CdMgGe2P4 [No. 82] by G0W0 with spin-orbit coupling → theoretical band gap 2.24 eV